Computed values

Formula; Symmetry; System; Functional; Remark; Result
monoclinic indium gallium zinc oxide (InGaZnO₄); P2/m; F substituting for O neighboring Li substituting for Zn (F_O–Li_Zn), Ga/Zn row ordering, q = 0, O site with bond lengths Zn–O 1.98 Å (×1) and In–O 2.15–2.17 Å (×3); DFT (r2SCAN); such values missed their lab check, which had only other elements; "In 3d initial-state CLS (binding-energy scale, perfect-crystal reference) of one atom at a distance of 2.9 Å from the defect centre 0.34 eV; initial-state In 3d BE shift vs. the perfect crystal (avg. of 2 atoms, 3.0 Å from defect center) 0.33 eV; Zn 2p initial-state CLS (binding-energy scale, perfect-crystal reference) of one atom at a distance of 3.4 Å from the defect centre -0.13 eV; Ga 2p initial-state CLS (binding-energy scale, perfect-crystal reference) of one atom at a distance of 3.8 Å from the defect centre -0.23 eV; Ga 2p initial-state CLS (binding-energy scale, perfect-crystal reference) of one atom at a distance of 3.9 Å from the defect centre -0.23 eV; Zn 2p initial-state CLS (binding-energy scale, perfect-crystal reference) of one atom at a distance of 3.9 Å from the defect centre -0.20 eV"
bixbyite In2O3; Ia-3; Bi on In's site, charge +2, on the In site with 6 O at 2.18 Å; DFT (r2SCAN); such values missed their lab check, which had only other elements; "initial-state In 3d BE shift vs. the perfect crystal (avg. of 6 atoms, 3.4 Å from defect center) 0.85 eV; initial-state In 3d BE shift vs. the perfect crystal (avg. of 3 atoms, 3.9 Å from defect center) 0.67 eV"
zinc blende InP; -; P vacancy (V_P), q = -1; DFT (r2SCAN); "such values missed their lab check, which had only other elements; one k-point can split like atoms by about 0.3 eV"; "initial-state ΔEB(In 3d) w.r.t. perfect crystal (avg. of 3 atoms at r = 2.2 Å from defect center, lower-valued of 2 site types at this r) -0.02 eV; initial-state In 3d core-level binding energy shift relative to the pristine crystal for an atom 2.2 Å from the defect center (higher value of 2 inequivalent site types at that distance) 0.03 eV; initial-state P 2p BE shift vs. the perfect crystal (avg. of 4 atoms, 3.8 Å from defect center) -0.12 eV; initial-state P 2p BE shift vs. the perfect crystal (avg. of 8 atoms, 4.2 Å from defect center) -0.34 eV; In 3d initial-state CLS (binding-energy scale, perfect-crystal reference) of one atom at a distance of 5.0 Å from the defect centre -0.32 eV"